First-principles data

Calculations on Rh₂In₃Sb(100) surface (Fmm2, orthorhombic) with RPBE yield an adsorption energy of CO by RPBE of -1.01 eV.
Calculations on Ti₂CdN(0001) surface (P3̄m1, trigonal) (slab: large) with RPBE yield an adsorption energy of CO by RPBE of 0.12 eV.
With RPBE, we obtain for Lu₂Hf₂ZrC₂N₃(001) surface (I4/mmm, tetragonal) (slab: large) an adsorption energy of CO by RPBE of -0.43 eV.
Calculations on the (001) surface of Ta2OsAu (P4/nmm) (slab: large) with RPBE yield an adsorption energy of CO by RPBE of -0.22 eV.
With RPBE, we obtain for Ni3BeAlSi (P3m1) an adsorption energy of CO by RPBE of -0.97 eV.
Calculations on TiNb₂S₆(0001) surface (P3̄m1, trigonal) with RPBE yield an adsorption energy of CO by RPBE of -0.01 eV, an adsorption energy of COOH by RPBE of -0.05 eV and an adsorption energy of CO less that of COOH by RPBE of 0.04 eV.
Calculations on GaSnBi(001) surface (I4mm, tetragonal) with RPBE (remark: relaxed again to a c axis 7% longer than its try's) yield an adsorption energy of CO by RPBE of -0.03 eV, an adsorption energy of COOH by RPBE of 0.09 eV and an adsorption energy of CO less that of COOH by RPBE of -0.13 eV.
Calculations on TaAu₁₂(110) surface (Im3̄, cubic) with RPBE yield an adsorption energy of CO by RPBE of -0.77 eV.